[HSE06 on r2SCAN geometries] amorphous In-Zn oxide (In:Zn = 2:1), O atom (bonded to 2 In and 2 Zn; 3.78 Å from the defect) at an O vacancy (charge +2; the missing O was bonded to 3 In and 1 Zn; nearest metals Zn at 2.1 Å, In at 2.4 Å, In at 2.5 Å, In at 3.0 Å and Zn at 3.7 Å) (remark: such values missed their lab check; a learned potential made the glass; includes a lasting rearrangement of the glass): quadrupole coupling C_Q of ¹⁷O = -3.30 MHz
[PBEsol on rescaled r2SCAN geometries] ZrSi2 (Cmcm), free-standing 3.22 nm thick (010) film, 21 atomic layers, both faces Si-terminated and cut 2.14 Å above the next Zr layer: density of states at the Fermi level = 0.358 states/(eV atom)
[GGA-PBEsol] Si0.5Ge0.5(100), dimers OH-terminated on Si and H-terminated on Ge, alternating sides along the row, band of the symmetric Hf-Cl stretch of Cl bonded to Hf (one mode per cell) at the reacting site after the step O-H* + HfCl4 → O-HfCl3* + HCl, slab model with a cell area of 1.2 nm² (remark: one random arrangement of the alloy; the product may have lower forms): mean length of the stretching bonds = 2.326 Å
[r2SCAN+rVV10//rev-vdW-DF2] RhO(hfac)* → Rh(hfac)* + O* (hfac = hexafluoroacetylacetonate) on Rh(100), hfac: hexafluoroacetylacetonate (remark: the same calculation in rev-vdW-DF2 missed its lab check): activation barrier from the adsorbed reactant = 0.56 eV
[r2SCAN ΔSCF on r2SCAN+rVV10 geometries] bare β-Si3N4 (10-10) surface, surface Si atom (bonded to 3 N; 0.1 Å below the adsorbate-free surface's top heavy atom; one of 2 alike) beside intact adsorbed CO, adsorbed at an areal density of 0.76/nm² (remark: its lab check passed, but had no case like this; a bond of the surface opens): initial-state part of the Si 2p3/2 shift (relative to the substrate's own line) = 0.50 eV
[r²SCAN] amorphous oxide of Ga and Zn in the atomic ratio 5:1, Ga atom (bonded to 4 O; 3.00 Å from the defect) at interstitial H (charge -1; as H on metal; nearest metals Ga at 1.6 Å, Ga at 2.3 Å, Ga at 2.6 Å, Ga at 3.0 Å and Ga at 3.2 Å) (remark: not checked against measurements; a learned potential made the glass; usually not the lowest form at this charge; without the cell's charged background, about 0.2 eV higher per unit of positive charge; with the core hole its sign may differ): initial-state Ga 1s binding-energy shift (relative to its element's mean in the defect-free film) = 0.07 eV, initial-state Ga 1s binding-energy shift (relative to the same atom without the defect) = -0.16 eV
[HISS] S-substituted N dangling bond (three Ga back-bonds) near the HfO2/GaN(0001) interface, depth 1.2 Å in the GaN, N-polar (000-1) face against HfO2, interface 2 (remark: one site in one model; shallow levels aren't counted): stable charge across the gap of GaN = 0.00 e
[r²SCAN] H_i near the Si3N4/Al0.25Ga0.75N interface, both polar faces of Al0.25Ga0.75N, 2.0 Å into the amorphous Si3N4 from interface 2, the N face, (000-1), of Al0.25Ga0.75N against Si3N4, bonded to 1 N at charge +1, bonded to 1 N at charge -1, Fermi level at the VBM of Al0.25Ga0.75N, against H2 molecules (remark: one site in one model; includes a wider rearrangement of the stack; the defect moves or rebonds away from this site; the H stays a proton, with its electrons on the stack's own atoms; not converged with the cell's size; not checked against measurements): formation energy (charge -1) = 0.79 eV
[LDA on r2SCAN+rVV10 geometries] freestanding (100)-oriented ZrO2 thin film 6 cation layers thick, cut from the ferroelectric orthorhombic Pca2_1 phase, c is the polar axis, 1×2 cell, bare, 2 Sm substituting Zr plus 1 missing O per 51 Å² cell, in the film's middle layers (remark: not checked against measurements; the doped film is only metastable; includes a rearrangement of a face): solution energy (taking up bixbyite Sm2O3 and giving off monoclinic ZrO2) = 0.534 eV per Sm, magnitude of the change on doping in the vacuum-level step = 0.33 eV
[PBE0-D3(BJ)//ωB97X-D3(BJ)] gas-phase dissociative electron attachment e⁻ + Sc(NEtMe)2(OH) → Sc(NEtMe)2⁻ + OH (remark: not checked against measurements): thermochemical threshold energy at 0 K = 4.89 eV
[DD-r2SCAN] monoclinic gallium oxide, In-for-Ga substitution complexed with the O self-interstitial, lowest-energy configuration for each charge state (remark: not checked against measurements): lowest principal value of the elastic dipole (positive if it expands the crystal) (charge -2, Fermi level at the valence band top) = 6.4 eV, middle principal value of the elastic dipole (positive if it expands the crystal) (charge -2, Fermi level at the valence band top) = 24.4 eV, highest principal value of the elastic dipole (positive if it expands the crystal) (charge -2, Fermi level at the valence band top) = 27.4 eV
[r2SCAN on HSE06 geometries] rutile germanium dioxide (P42/mnm), Hg-for-Ge substitution, charge +1, spin 1/2, about D2h symmetry, nucleus: Hg with 6 O at 2.00 to 2.08 Å, part of the defect and with the most spin (remark: the isotropic part lacks core polarization): isotropic ¹⁹⁹Hg hyperfine coupling a = -722 MHz, axial ¹⁹⁹Hg hyperfine coupling b (A∥ = a + 2b) = 136 MHz